Computed values

Calculations on a Pd_Si center in α-Si3N4 (on the 6c site with 4 N neighbours at a mean 1.74 Å) with DD-RSH-CAM yield a d_min(Pd–N), q = -1 of 1.97 Å, an off-center displacement of Pd (charge state -1) of 0.16 Å, a d_min(Pd–N), q = -2 of 2.04 Å, an off-center displacement of Pd (charge state -2) of 0.24 Å, a d_min(Pd–N), q = -3 of 2.05 Å and an off-center displacement of Pd (charge state -3) of 0.38 Å. With DFT (r2SCAN), we obtain for a Pd_Ga center in wurtzite GaN (space group #186) a d_min(Pd–N), q = -1 of 2.14 Å, an off-center displacement of Pd (charge state -1) of 0.20 Å, a d_min(Pd–N), q = -2 of 2.12 Å and an off-center displacement of Pd (charge state -2) of 0.43 Å.